Calculated properties

TbNi4In (No. 216), interstitial C atom by r2SCAN (remark: in a cell of 24 atoms) -> C binding energy (one added atom) -0.87 eV, excess volume of the cell with one added C atom over the pristine cell 13.8 Å3
RbTi2N3 (No. 36) by r2SCANh -> magnetic moment per atom 0.00 Bohr magnetons per atom